Computed values

Within r2SCAN+rVV10, the 180° DW on (31-40) in wurtzite-type CuI (IDB* structure, kink-kink separation 3.5 cells, kink-mediated wall motion using the existing kinks, ε_biax = +3% (⊥ polar axis)) (remark: this method missed its lab check) is found to have an excess thickness due to the domain wall of -7 pm. Within r2SCAN+rVV10, the 180° DW on (10-10) in wurtzite-type ZnSe (zigzag-type domain wall, IDB* configuration, strained biaxially by -3% transverse to the polar axis) (remark: this method missed its lab check) is found to have an excess thickness due to the domain wall of 7 pm.